Calculated properties

[HISS] IrGaGe [F-43m], on the lattice of CoGaGe (remark: without LO-TO splitting): maximum zone-center phonon frequency (no LO-TO splitting) = 260 1/cm